At the GFN1-xTB (tight binding) level, zinc-blende GaAs (+1.5% biaxial strain in the (110) plane, other dimensions held) shows a minimum optical phonon frequency ω$_{min}$ at the Γ point (imaginary modes negative) of 198.6 cm⁻¹. According to DFT-r2SCAN, Mg$_{3}$Ir (P6$_{3}$/mmc) (+4.5% biaxial strain in the (0001) plane, other dimensions held) has a calculated band gap of 0.00 eV.